First-principles data

With GGA-PBEsol, we obtain for vacancy-ordered double perovskite Cl6Cs2Pb (remark: doubtful: it includes the strain energy of another functional's geometry) a formation energy per atom of -1.43 eV atom⁻¹.
With GGA-PBE, we obtain for Cd2MgO3 [Cmc2_1] a formation energy per atom of -1.55 eV atom⁻¹.